DFT results

- Cu2Al (space group P-3m1), (10-10) surface, 7.1 Å film: r2SCAN+D3(BJ)-ATM (remark: doubtful: the cells may differ in a second way, such as a distortion that only some of them made, so their differences needn't come from the stated change) N(E) within ~0.2 eV of EF 0.273 states/eV per atom
- SrMgPdAg (space group R3m): SevenNet-l3i5 (machine-learned potential) min. optical phonon freq. at Γ (imag. as negative) 70.37 cm-1